First-principles data

Crystal  Symmetry  System  Theory  Remark  Result
Mo3C2Si  P63/mmc, No. 194  -  GGA-PBEsol  -  DOS within ~0.4 eV of EF 0.669 states/eV per atom; GH 123.4 GPa; modulus of elasticity (Hill average) 320.8 GPa; elastic modulus C11 400.2 GPa; elastic modulus C12 190.1 GPa; elastic modulus C13 206.0 GPa
NbWMo2S8  Cm, No. 8  -  DFT-LDA  doubtful  DOS within ~0.4 eV of EF 0.241 states/eV per atom
SnMo2VS8  P-6m2  -  DFT-LDA  -  DOS within ~0.4 eV of EF 0.290 states/eV per atom; max. atomic spin moment ms 0.016 μ_B; spin polarisation near the Fermi level -9.90 %
WNiSi  Amm2, No. 38  pressurized to 6 GPa  GGA-PBE  -  DOS within ~0.4 eV of EF 0.580 states/eV per atom
Zr3TiN4  Imma, No. 74  -  LAK  -  DOS within ~0.4 eV of EF 0.381 states/eV per atom
V2STe2  P-6m2  spins ferromagnetic  optB86b-vdW  -  DOS within ~0.4 eV of EF 0.668 states/eV per atom; spin polarisation near the Fermi level -27.45 %; max. atomic spin moment ms 1.045 μ_B
LaAl7N8  P4/mmm  -  MS2  -  DOS within ~0.4 eV of EF 0.067 states/eV per atom
HfTa3O8  Cmmm, No. 65  -  GGA-PBE  doubtful  DOS within ~0.4 eV of EF 0.804 states/eV per atom
Ir2NiRhAl8  C222, No. 21  -  GGA-PBEsol  -  DOS within ~0.4 eV of EF 0.427 states/eV per atom
HfZr2N3  P2/m  +0.75% biaxial strain in the (001) plane  GGA-PBE  -  DOS within ~0.4 eV of EF 0.329 states/eV per atom; strain-induced change in total energy 1.846 meV per atom; mean in-plane stress (negative in compression) 3.202 GPa
HfNbCN  C2  -  GGA-PBEsol  -  DOS within ~0.4 eV of EF 0.317 states/eV per atom; total-energy difference E − E(ordered R3m) -2.516 meV per atom
Pt3Al7  Im-3m, No. 229  -  r²SCAN  doubtful  DOS within ~0.4 eV of EF 0.236 states/eV per atom
Nb2WMoSe8  Pmm2  -2.25% uniaxial strain along [001], other dimensions held  GGA-PBE  doubtful: the average over energy may be far from the value at the Fermi level itself, and can even change the other way  DOS within ~0.4 eV of EF 0.467 states/eV per atom
V3CrO8  C2/m, No. 12  (100) plane strained biaxially by -1.5%  GGA-PBE  -  DOS within ~0.4 eV of EF 0.441 states/eV per atom; spin polarisation near the Fermi level 74.11 %; max. atomic spin moment ms 2.455 μ_B; strain-induced change in total energy 4.164 meV per atom; mean in-plane stress (negative in compression) -4.348 GPa
Sr3HfMn2O9  P4/mmm  -  DFT-LDA  not the ground state  DOS within ~0.4 eV of EF 0.387 states/eV per atom; spin polarisation near the Fermi level 80.96 %; max. atomic spin moment ms 2.576 μ_B
LaCeCu2Sn2  P-6m2, No. 187  -  r²SCAN  doubtful  DOS within ~0.4 eV of EF 0.811 states/eV per atom; spin polarisation near the Fermi level 57.30 %